Computed values

Compound; System; Method; Remark; Result
cubic diamond (C); gallium substitutional (GaC), q = 0, S = 1/2, approximately C_3v symmetry; r2SCAN on HSE06 geometries; -; "N↑ − N↓ summed over all C atoms 0.93 electrons; N↑ − N↓ summed over all Ga atoms 0.07 electrons"
4H-SiC; defect pair of sulfur incorporated on the carbon sublattice and oxygen incorporated on the carbon sublattice (SC–OC), 4H polytype, q = +1, S = 1/2, C(h)–C(h) sites, near-C1 symmetry; r2SCAN on HSE06 geometries; "probably depends on the cell's size; sensitive to the k-mesh"; "N↑ − N↓ summed over all C atoms 0.22 electrons; N↑ − N↓ summed over all O atoms 0.03 electrons; N↑ − N↓ summed over all S atoms 0.03 electrons; N↑ − N↓ summed over all Si atoms 0.72 electrons"
ferroelectric orthorhombic HfO2; defect pair of silicon incorporated on the hafnium sublattice and carbon incorporated on the oxygen sublattice (SiHf–CO), +1 charge state, spin-1/2, at the O site with 4 Hf neighbors at an average distance of 2.18 Å, near-C1 symmetry; DD-PBE0 on HSE06 geometries; the electron may be partly the host's own; "N↑ − N↓ summed over all C atoms 0.72 electrons; N↑ − N↓ summed over all Hf atoms 0.04 electrons; N↑ − N↓ summed over all O atoms 0.21 electrons; N↑ − N↓ summed over all Si atoms 0.02 electrons"